First-principles data

formula; symmetry; system; method; remark; result
ferroelectric orthorhombic hafnium oxide; -; Hf vacancy, N↑ − N↓ equivalent to 0 μB at q = -2 and 1 μB at q = -3, higher-lying local minimum at q = -3; HSE06; "a lower electronic state was found; one charge is never the lowest (negative U); one vibration describes it poorly; such values missed their lab check"; "SHR in charge state -2, from the geometry of charge state -3 34; effective vibrational quantum ħΩ at charge -2 along the generalized coordinate Q between charge states -2 and -3 84 meV; effective vibrational quantum ħΩ at charge -3 along the generalized coordinate Q between charge states -2 and -3 47 meV"
amorphous In-Ga-Zn oxide (In:Ga:Zn = 5:1:3); -; "O atom (bonded to 3 In; 3.31 Å from the defect) at an O vacancy holding one H (charge +1; as H on metal; the missing O was bonded to 3 In and 1 Zn; nearest metals In at 2.0 Å, In at 2.4 Å, In at 2.5 Å, Zn at 2.9 Å and In at 3.4 Å)"; LAK on r2SCAN geometries; "such values missed their lab check; a learned potential made the glass; the structure isn't a minimum in HSE06"; ¹⁷O quadrupolar coupling constant C_Q 5.88 MHz
Ta replacing Co at the Σ11 (113)[1-10] STGB in fluorite-structure CoSi2; -; solute coverage of one atom per 0.94 nm²; PBEsol; "not checked against measurements; the fracture surfaces are metastable"; ΔW_sep per solute atom (Rice-Wang), as-cleaved solute site, negative for embrittlement 0.60 eV
clean (110) surface of molybdenum; -; "surface Mo atom (bonded to 10 Mo, and to O and N of the adsorbate; 0.1 Å above the adsorbate-free surface's top heavy atom) beside reacted N2O (split into N2 (on Mo) and O (on Mo)), surface concentration Γ = 0.89 nm⁻²"; r2SCAN ΔSCF on r2SCAN+rVV10 geometries; other products may be lower; "Mo 3d5/2 XPS peak position on a Fermi-referenced binding-energy scale calibrated with one measured line 228.29 eV; Mo 3d5/2 chemical shift referenced to the substrate's own Mo 3d5/2 line 0.39 eV; initial-state contribution to the substrate-referenced molybdenum 3d5/2 binding-energy shift 0.58 eV; relaxation contribution to the Mo 3d5/2 chemical shift with respect to the substrate peak -0.19 eV"
Zn–Xe pair (neutral atoms, isolated); -; lowest electronic state identified; scalar-relativistic r2SCAN; -; "HOMO eigenvalue at an interatomic distance of 0.7 Å -2.06 eV; HOMO eigenvalue at an interatomic distance of 0.8 Å -2.41 eV; HOMO eigenvalue at an interatomic distance of 0.9 Å -2.74 eV; HOMO eigenvalue at an interatomic distance of 1 Å -3.04 eV; HOMO eigenvalue at an interatomic distance of 1.1 Å -3.21 eV; HOMO eigenvalue at an interatomic distance of 1.2 Å -3.32 eV"
aqueous conversion of [Zn(P2O7)(H2O)4]²⁻ (octahedral, singlet, ligand bound by 2 phosphoryl O) to [Zn(P2O7)(H2O)5]²⁻ (octahedral, singlet, ligand bound by 1 phosphoryl O); -; "balanced by liquid water; ligand, in any protonation state: pyrophosphate"; r2SCAN-D4/SMD//B3LYP-D4 with no outer waters; not checked against measurements; standard ΔG at 25 °C 22.2 kJ/mol
C5H5* → cyclo[CCHCHCHCH]* + H* on Al/Rh-terminated RhAl(110); -; -; harmonic transition-state theory on optB88-vdW//rev-vdW-DF2; the same calculation in rev-vdW-DF2 missed its lab check on barriers; "log10(kf/s⁻¹) at 200 °C 3.7; log10(kf/s⁻¹) at 300 °C 5.4; log10(kf/s⁻¹) at 400 °C 6.5; log10(k_rev/s⁻¹) at 300 °C, per site at unit coverages 8.2"
hydroxylated hexagonal La2O3(0001), with 10.0 OH per nm²; -; reaction O-H* + AlCl3 → O-AlCl2* + HCl (first ligand exchange), 1.20 nm² cell; transition-state theory on HSE06-D3(BJ)//r2SCAN+rVV10; "r2SCAN+rVV10 missed its lab check on barriers; the products lie above the transition state; the saddle may be that of another motion"; "log10 k (s⁻¹) for barrier crossing starting from an intermediate, 100 °C -4.4; log10 k (s⁻¹) for barrier crossing starting from an intermediate, 200 °C -0.6; log10 k (s⁻¹) for barrier crossing starting from an intermediate, 300 °C 1.9; log10 k (s⁻¹) for barrier crossing starting from an intermediate, 400 °C 3.7"
La,W co-doped antipolar orthorhombic Pbca HfO2 with 12.5% La and 6.25% W on the cation sites; -; fully relaxed, single Hf26La4W2O64 SQS; r2SCAN+rVV10; not checked against measurements; energy relative to the polar orthorhombic Pca2_1 phase -1.8 meV per formula unit
β-phase Ga2O3 (C2/m) doped on O sites to Cl/(Cl + O) = 1.67 at.% (9.5×10²⁰ Cl atoms/cm³); -; periodic array of neutral dopants, site beside 3 Ga (1 of them tetrahedral), at the undoped r2SCAN lattice, no spin-orbit coupling; HSE06 on r2SCAN geometries; not checked against measurements; "Fermi velocity relative to that of the undoped band, corrected for supercell zone folding 1.01; unfolded-band spectral weight at kF 98 %; relative Cl weight in the band's Fermi-surface states 0.9 %; host band weight on the substitution site before doping (at the Fermi surface) 0.9 %"
Si3N4/Si(001) interface; -; "Si atom (bonded to 1 H at 1.50 Å and 3 Si at 2.36 to 2.40 Å; bonded to the added H; 2.4 Å into the Si from the interface) at a Si vacancy with added 2 H (charge +1; spin moment 1 μB; 3.8 Å into the Si from the interface) in a stack"; PBEsol ΔSCF on HSE06 geometries; "atoms' shifts narrowly missed their lab check; one small model of the interface; the mean of any spin-split line; the frozen core made Si's shifts 12% too large in test molecules"; EB(Si 2p, with defect) − EB(Si 2p, same atom without defect) 0.29 eV
aqueous-phase Si-C bond scission by acidic hydrolysis (H3O⁺) in the Si(CH2SiH3)2(OH)-CH2SiH3 cluster model of SiC or SiCO; -; 3 additional explicit water molecules, 1 M etchant, dissociative pathway; ωB97M-V/C-PCM//B3LYP-D4; "this method missed its lab check; probably too high, as the hydronium must stay beside the bond"; "complexation free energy at 25 °C (reactant complex minus separated reactants) 27.7 kJ/mol; Gibbs free energy of the first transition state (H transfer) relative to the separated reactants at 25 °C 154.0 kJ/mol; G(INT1) − G(separated reactants) at 25 °C with the bond intact 129.5 kJ/mol; G(INT2) − G(separated reactants) at 25 °C (bond cleaved, no new bond in its place) 121.6 kJ/mol; Gibbs energy of the third intermediate relative to the separated reactants (with the bond broken and nothing in its place, 25 °C) 113.0 kJ/mol; free energy of the product complex with respect to the isolated reactants at 25 °C -49.4 kJ/mol"
gas-phase dissociation SiF4(PMe3) → SiF4 + PMe3; -; -; ωB97M-V//ωB97X-D3(BJ); not checked against measurements; bond dissociation energy D_0 0.19 eV
an extra N atom in amorphous TaN; -; mean over cells; r2SCAN on a learned potential's geometries; "exchange with the host's own atoms wasn't searched, and may be easier; a learned potential made the glass"; mean hop length along the easiest endless path 1.7 Å
dizirconium silicide; I4/mcm; paired Zr and Si vacancies; RPBE; "not checked against measurements; its lowest form is 2 × Si vacancy plus Si on Zr's site"; E_bind (Si vacancy and Zr vacancy, positive = bound) 0.50 eV
ZnMe2 adsorbed on Si0.5Ge0.5(100)-(2×1), with one H on each dimer atom; -; adsorbed as the whole molecule, 0.82 per square nanometre; r2SCAN+rVV10; "one random arrangement of the alloy; at best metastable, as a reacted form is lower in r2SCAN+rVV10"; "surface distortion energy 0.01 eV; molecular deformation energy on adsorption 0.00 eV; interaction term of the adsorption energy, with adsorbate and surface in their deformed geometries -0.44 eV; Ec^nl contribution to E_ads -0.27 eV"
carbon atom replacing selenium in a free-standing 1T-ZrSe2 monolayer; -; -; HSE06; -; "q_max (stable charge states) 2 e; lowest thermodynamically stable charge state -2 e"
aluminum nitride; P6_3mc; wurtzite phase, under uniaxial tensile stress in the [0001] direction; RPBE; -; "true stress at 15% elongation 35.5 GPa; true stress at 16.2% elongation 35.1 GPa; true stress at 17.5% elongation 33.9 GPa"
pristine (010) facet of Pnma NiSi (smallest lattice constant b); -; "C atom (in CH3; bonded to 3 H, and to Si of the surface; 1.9 Å above the adsorbate-free surface's top heavy atom) of reacted GaMe3 (split into CH3Ga (on Ni and Si) and 2 × CH3 (on Si)), surface concentration Γ = 0.89 nm⁻²"; RPBE ΔSCF on r2SCAN+rVV10 geometries; "not checked against measurements; the thin slab distorts; the surface is metastable, as it has a lower form; other products may be lower"; C 1s CLS (ref.: C bonded to 3 H and Ga in GaMe3 gas, WF of adsorbate-free surface added) -1.47 eV
oxygen-deficient, yttrium-doped ZrO2 in the polar Pca21 structure (compensating vacancies on 3.12% of O sites, dopants on 12.5% of cation sites and filling adjacent cation layers one by one along the c axis); -; unstressed Zr28Y4O62 supercell, single-domain, long axis labelled 1, positive 3 along the polarization relative to the fluorite parent phase; PBEsol; "not checked against measurements; the polar phase is strongly distorted; functionals disagree widely"; "d33 piezoelectric coefficient 2.4 pm/V; effective thin-film piezoelectric constant d33,f, clamped in plane, along c 2.16 pm/V"
aqueous Si–O scission in a Si(OH)3-OSi(OH)3 cluster used to model SiO2 (H2O as the attacking species, ethylenediamine as the promoter); -; microsolvated by 3 extra waters, 1 mol/L etchant, associative route; ωB97M-V/C-PCM//B3LYP-D4; this method missed its lab check; "overall free-energy barrier ΔG‡ (25 °C, largest climb from the reactants or any earlier minimum) 43.4 kJ/mol; log₁₀(k_TST/s⁻¹) per bond (25 °C, [etchant] = 1 M) 5.2"
zinc-blende InP; F-43m; S on P's site, charge +1, atom: P with 4 In at 2.54 to 2.58 Å, 4.2 Å from the defect; PBEsol ΔSCF on r2SCAN geometries; "such values missed their lab check, which had only other elements; one k-point can split like atoms by about 0.3 eV"; P 2p XPS chemical shift relative to the defect-free host 0.27 eV
SiH2Cl2* dissociation to SiHCl2* and H* on the Co/Si-terminated CoSi(100) surface at a preadsorbed Co coverage of 20.5 nm⁻²; -; in-plane cell area 1.17 nm²; RPBE//rev-vdW-DF2; "an adsorbed state may be short-lived; the saddle is mainly another motion than the bond's breaking; further bonds break past the saddle"; reverse reaction barrier with respect to separately adsorbed products 1.92 eV
amorphous In-Ga-Zn oxide (In:Ga:Zn = 2:1:1); -; "Ga atom (bonded to 4 O; 2.73 Å from the defect) at interstitial H (charge +1; as a hydroxyl; nearest metals Ga at 2.3 Å, Zn at 2.5 Å, In at 2.7 Å, Ga at 2.7 Å and Zn at 2.8 Å)"; HSE06 on r2SCAN geometries; "such values missed their lab check; a learned potential made the glass"; ⁷¹Ga quadrupole coupling constant (C_Q) 17.4 MHz